First-principles data

tetragonal hafnium oxide, Fe substituting for Hf, 1 of 16 replaced by HSE06 -> substitution energy E_sub 8.06 eV
Sc3In3Ga2N8 (space group P2/m), Si substituting for Ga (site 2 of 2), 1 of 4 replaced by PET-OMat-S (machine-learned potential) -> substitution energy E_sub -0.30 eV
Zr2O (space group P-3m1), neutral O self-interstitial, calculated in a cell of 27 atoms by r²SCAN -> maximum change in position of a host atom 2.460 Å
Ag2In2SO3 (space group Pm), neutral Ag vacancy (next to 1 O and 1 S), 32-atom cell, from the pure elements by SevenNet-l3i5 (machine-learned potential) -> formation energy E_f 0.10 eV
Sc2ZrAlSi (space group P4/mmm) by PET-OMAD-S (machine-learned potential) -> bulk modulus 68 GPa
CaSc2Pd2 (space group P4/mbm), neutral H interstitial, pure-element reservoirs, 30-atom supercell by PBEsol -> formation energy E_f -0.65 eV
Ta8Al (space group I4/mmm), neutral Ta-site vacancy (next to 2 Al and 12 Ta), calculated in a cell of 27 atoms by HSE06 -> density of states within about 0.4 eV of the Fermi energy 0.810 states/eV per atom
Mn2Co2Ni5 (space group C2/m) by TM -> density of states within about 0.4 eV of the Fermi energy 1.031 states/eV per atom, DOS spin polarization near E_F -39.11 %, maximum spin magnetic moment on a single atom 3.332 Bohr magnetons
CaAgZnSi2 (space group I-4m2), Mg substituting for Ag, 1 of 5 replaced by r²SCAN -> substitution energy E_sub -0.02 eV
HfTi3C2As2 (space group P3m1), (11-20) surface plane, 4.8 Å slab by PBEsol -> density of states within about 0.2 eV of the Fermi energy 0.510 states/eV per atom
Rb2AuBr4 (space group P4/mmm) by r²SCAN -> bulk modulus 11 GPa
InHf2Zr3N4 (space group C2/m) by PET-MAD-S 1.6 (machine-learned potential) -> volume per atom 14.7 Å3/atom
Sc2Ge (space group P4/nmm), (001) surface plane, 14.8 Å slab by PBEsol -> surface energy γ 1.03 J/m²
Sr2Zn4AlGe3 (space group P-4m2), neutral Al antisite on the Zn site (site 1 of 3), pure-element reservoirs, 30-atom supercell by AM05 (remark: doubtful: it includes the strain energy of another functional's geometry) -> formation energy E_f -0.05 eV
YInSnBr6 (space group P312), (11-20) surface, 14.8 Å film by HSE06 -> calculated E_g 3.51 eV
Co2NiCu3 (space group P3m1) by SCAN+rVV10 -> density of states within about 0.2 eV of the Fermi energy 0.620 states/eV per atom, DOS spin polarization near E_F -52.19 %, maximum spin magnetic moment on a single atom 1.926 Bohr magnetons